Computed values

| Compound | System | Method | Remark | Result |
|---|---|---|---|---|
| atomic O adsorbed on Ru/Si-terminated CsCl-type RuSi(110) precovered with 6.2 CO per nm² | 0.97 nm² cell | r2SCAN+rVV10//rev-vdW-DF2 | the same calculation in rev-vdW-DF2 missed its lab check on clean surfaces | formation energy (against H2O(g) and H2(g)) -0.49 eV; change in adsorption energy from the clean surface (positive if weaker) -0.18 eV |
| Ni(CH2CHCH2)Cp adsorbed on Ni/Si-terminated NiSi(111) precovered with 3.5 CH3 per nm² | 1.16 nm² cell | RPBE//rev-vdW-DF2 | the same calculation in rev-vdW-DF2 missed its lab check on clean surfaces | formation energy (against Ni(CH2CHCH2)Cp(g)) 0.59 eV; change in adsorption energy from the clean surface (positive if weaker) 1.16 eV |
| interstitial H near the a-La2O3/a-SiO2 interface | 4.2 Å into the amorphous SiO2 from interface 1, bonded to 1 O at charge +1, bonded to 1 Si at charge -1, Fermi level at the VBM of amorphous La2O3, against H2 molecules | hybrid DFT (HSE06) | one site in one model; not converged with the cell's size; its depth differs with its charge; not checked against measurements | formation energy (charge +1) -2.12 eV |
| SiH3SiH2 adsorbed on Si/Ti-terminated Ti5Si3(0001) | - | optB88-vdW//rev-vdW-DF2 | the same calculation in rev-vdW-DF2 missed its lab check; the program warned about an electronic state | formation energy (against SiH4(g) and H2(g)) -2.35 eV |
| c-C(CH2CH)CHCHCHCH/Ir(100) | - | optB88-vdW//rev-vdW-DF2 | the same calculation in rev-vdW-DF2 missed its lab check | formation energy (against CH4(g) and H2(g)) 4.37 eV |
| Al/Ru-terminated RuAl(110) surface with adsorbed Al(CH3CH(CH2)CH3)Cl | - | RPBE//rev-vdW-DF2 | the same calculation in rev-vdW-DF2 missed its lab check | formation energy (against Al(s), CH4(g), HCl(g) and H2(g)) 1.17 eV |
| atomic nitrogen adsorbed on molybdenum (110) with CH2CHCH2 preadsorbed at 2.7 per nm² | 1.12 nm² cell | RPBE//rev-vdW-DF2 | the same calculation in rev-vdW-DF2 missed its lab check on clean surfaces | formation energy (against NH3(g) and H2(g)) -0.59 eV; change in adsorption energy from the clean surface (positive if weaker) 0.00 eV |
| CH3CH(CH3)N adsorbed on Co/Si-terminated CoSi2(110) | - | optB88-vdW//rev-vdW-DF2 | the same calculation in rev-vdW-DF2 missed its lab check | formation energy (against CH4(g), NH3(g) and H2(g)) 0.88 eV |
| atomic H adsorbed on Ru(0001) precovered with 1.9 cod per nm² | 1.59 nm² cell, cod: 1,5-cyclooctadiene | RPBE//rev-vdW-DF2 | the same calculation in rev-vdW-DF2 missed its lab check on clean surfaces | formation energy (against H2(g)) -0.37 eV |
| Ge_Si in the vicinity of the Si4O5N2/Si(001) interface | 1.4 Å into the amorphous Si4O5N2 from interface 2, at a site bonded to 1 N + 3 O, Fermi level at the VBM of Si, against Ge and Si | DFT (r2SCAN) | one site in one model; not checked against measurements | formation energy (charge 0) 3.40 eV |
| cyclo[C(C)CHCHCHCH] adsorbed on Si-terminated HfSi(210) (axes b < c < a) | - | rev-vdW-DF2 | this method missed its lab check | formation energy (against CH4(g) and H2(g)) 6.48 eV |
| substitutional S on the O site near the interface of amorphous HfO2 on monolayer MoS2 | 0.9 Å into the amorphous HfO2 from interface 2, at a site bonded to 3 Hf, Fermi level at the VBM of monolayer MoS2, against orthorhombic S8 and O2 molecules | r2SCAN+rVV10 | one site in one model; includes a wider rearrangement of the stack; not converged with the cell's size; an unsure charge correction; not checked against measurements | formation energy (charge +6) -3.76 eV |
| atomic H adsorbed on Al-terminated γ-TiAl(110) precovered with 4.4 Al(CH3) per nm² | 1.37 nm² cell | r2SCAN+rVV10//rev-vdW-DF2 | the same calculation in rev-vdW-DF2 missed its lab check on clean surfaces; the slab's lower magnetic state isn't used | formation energy (against H2(g)) -0.02 eV; change in adsorption energy from the clean surface (positive if weaker) 0.62 eV |
| Si vacancy close to the SiO2/strained Si0.75Ge0.25(001) interface (in-plane lattice constant of Si) | 5.0 Å into the Si0.75Ge0.25 from interface 1, at a site bonded to 1 Ge + 3 Si, Fermi level at the VBM of Si0.75Ge0.25, against Si | HISS | one site in one model; not checked against measurements | formation energy (charge -2) 5.55 eV |
| adsorbed H atom on Cl-precovered Rh(211), Cl precoverage 5.6 × 10¹⁴ cm⁻² | 1.07 nm² cell | RPBE//rev-vdW-DF2 | the same calculation in rev-vdW-DF2 missed its lab check on clean surfaces | formation energy (against H2(g)) -0.23 eV; change in adsorption energy from the clean surface (positive if weaker) 0.20 eV |
| cyclic fragment cyclo[CH2CH2CH2CH2CH] adsorbed at the Si/Ti-terminated (131) facet of C54-TiSi2, with a < b < c | - | rev-vdW-DF2 | this method missed its lab check | formation energy (against CH4(g) and H2(g)) 3.03 eV |
| CH3N(C)CHCHO/Co(0001) | - | r2SCAN+rVV10//rev-vdW-DF2 | the same calculation in rev-vdW-DF2 missed its lab check | formation energy (against CH4(g), NH3(g), H2O(g) and H2(g)) 5.51 eV |
| AlH3I on η2-CuAl(001) with mixed Al/Cu termination (cell axes ordered b < c < a) | - | rev-vdW-DF2 | this method missed its lab check | formation energy (against Al(s), HI(g) and H2(g)) -2.71 eV |
| a Ga vacancy near the interface of SiO2 on the polar faces of Al0.25Ga0.75N | 0.8 Å into the Al0.25Ga0.75N from interface 1, the metal face, (0001), of Al0.25Ga0.75N against SiO2, at a site bonded to 3 N + 1 O, Fermi level at the VBM of Al0.25Ga0.75N, against α-Ga | HISS | one site in one model; includes a wider rearrangement of the stack; not converged with the cell's size; a hybrid's energy for a metal is a doubtful reference; not checked against measurements | formation energy (charge -1) 9.33 eV; formation energy (charge -3) 15.07 eV |
| interstitial H near the a-ZrO2/a-Al2O3 interface | 4.2 Å into the amorphous ZrO2 from interface 2, bonded to 1 O at charge +1, bonded to 2 Zr at charge -2, Fermi level at the VBM of amorphous ZrO2, against H2 molecules | hybrid DFT (HSE06) | one site in one model; the H stays a proton, with its electrons on the stack's own atoms; not checked against measurements | formation energy (charge 0) 1.60 eV |
| AlHCl adsorbed on Al/Cu-terminated θ-CuAl2(101) | - | rev-vdW-DF2 | this method missed its lab check | formation energy (against Al(s) and HCl(g)) -1.60 eV |
| Ni(cyclo[CCHCHCHCH])Cp adsorbed on Al-terminated Ni2Al3(10-11) | - | optB88-vdW//rev-vdW-DF2 | the same calculation in rev-vdW-DF2 missed its lab check | formation energy (against Ni(s), CH4(g) and H2(g)) 8.91 eV |
| substitutional N on an O site near the amorphous Al2O3/amorphous InGa3Zn2O8 interface | 0.2 Å into the amorphous InGa3Zn2O8 from interface 1, at a site bonded to 1 Al + 1 Ga + 1 Zn, Fermi level at the VBM of amorphous InGa3Zn2O8, against N2 molecules and O2 molecules | DFT (r2SCAN) | one site in one model; a nearby site is lower; a lower state of another sort isn't counted; includes a wider rearrangement of the stack; not converged with the cell's size; an unsure charge correction; its depth differs with its charge; not checked against measurements | formation energy (charge +5) 0.94 eV |
| SiH2CH3/Si-terminated NbSi2(10-12) with an F precoverage of 16.3 nm⁻² | 1.53 nm² cell | RPBE//rev-vdW-DF2 | the same calculation in rev-vdW-DF2 missed its lab check on clean surfaces; the surface itself rearranges; the layer rearranges into a higher form than its reference, and a lower one may exist; the layer has a lower arrangement that the search missed; may include a further rebuilding of the surface | formation energy (against CH4(g), SiH4(g) and H2(g)) 1.68 eV; change in adsorption energy from the clean surface (positive if weaker) 1.76 eV |